DFT results

In6GaPAs6 (R3m, No. 160) / HSE (remark: doubtful: it includes the strain energy of another functional's geometry) / energy of formation: -0.35 eV per atom
Ni9Cu2Ag (C2/m, No. 12) / optB88-vdW (remark: doubtful: it includes the strain energy of another functional's geometry) / energy of formation: 0.08 eV per atom
Nb2Co (I4/mcm, No. 140) / r²SCAN / density of states within about 0.2 eV of the Fermi level: 0.865 states/eV per atom
Ba2CuO2F (R-3m, No. 166) / HSE / bulk modulus: 48 GPa
La6Sb2AsTe3 (C2/m, No. 12) / PET-MAD-S 1.6 (machine-learned potential) / volume: 33.6 Å³ per atom
SrGe2Cl6 (C2/m, No. 12) / rVV10 / energy of formation: -1.56 eV per atom
FeSi-type PdAl, +1% (001) biaxial strain / PET-MAD-S 1.6 (machine-learned potential) (remark: without LO-TO splitting) / top optical phonon: 318 cm⁻¹
Cs2K2OIBr (I4mm, No. 107) / r²SCAN / mean electron mass: 0.39 electron masses
Mg2HgZnS4 (P3m1, No. 156), at 4 GPa / LDA / volume: 20.8 Å³ per atom
Hg2SnSiP4 (I-4, No. 82) / TM (remark: doubtful: it includes the strain energy of another functional's geometry) / energy of formation: 0.03 eV per atom
Sc6In4AlGa (I4/mmm) / PET-MAD-S 1.6 (machine-learned potential) / energy of formation: -0.54 eV per atom
RbHS (rubidium hydrosulfide) (P2_1/m, No. 11), +0.75% (010) biaxial strain / GGA-PBEsol / static permittivity: 7.4
Sr2La2Ag2Se5S (C2/m, No. 12) / PBEsol+D3(BJ) / hole mass (harmonic mean over directions): 0.401 m_e
NaBeSb (P4/nmm, No. 129) / GGA-PBEsol / hole mass (harmonic mean over directions): 0.225 m_e / elastic constant C11: 93.54 GPa / elastic constant C12: 17.89 GPa / elastic constant C13: 20.43 GPa / elastic constant C33: 58.20 GPa
Al2Ga3P4Sb (R3m, No. 160) / GGA-PBEsol / volume: 21.8 Å³ per atom
YScAlN3 (P3m1, No. 156), ε_[1-100] = +1.6%, uniaxial / HSE / theoretical band gap: 1.35 eV
NbW3 (Immm, No. 71) / GGA-PBEsol / transverse speed of sound in a polycrystal: 2.782 km/s / elastic Debye temperature: 366.9 K
Nb3Pd (Cmmm) / r²SCAN / electron-phonon coupling constant λ: 0.614 / electrons' mean free path at 300 K: 4.767 nm
NaLa2C3O9F (P-6m2, No. 187) / GGA-PBEsol / lowest optical phonon at the zone centre (negative if imaginary): 68.09 cm⁻¹ / mean electronic relative permittivity: 3.204 / long-wavelength refractive index (mean over directions): 1.790 / birefringence (extraordinary less ordinary index): -0.204
PtIr2Cu3 (P-6m2), +2.25% biaxial strain in the (0001) plane / MACE-MPA-0 (machine-learned potential) / energy relative to the unstrained cell: 18.32 meV/atom / mean in-plane stress, positive in tension: 9.092 GPa
InFeB2O6 (R-3, No. 148), ε_[11-20] = -2%, uniaxial / GGA-PBEsol (remark: not the ground state) / lowest optical phonon at the zone centre (negative if imaginary): 165.2 cm⁻¹
LaSbS2F2 (Pmn2_1, No. 31) / LDA / hole mass (harmonic mean over directions): 1.334 m_e
Ta2HfNbC2 (P-1, No. 2) / PBEsol+DMFT / largest lasting moment of a d shell in the paramagnet: 0.081 μB / largest instantaneous moment of a d shell: 1.683 μB / mass enhancement of the quasiparticles: 1.021
cubic perovskite BaSiO3 (Pm-3m) / r²SCAN / theoretical band gap: 2.26 eV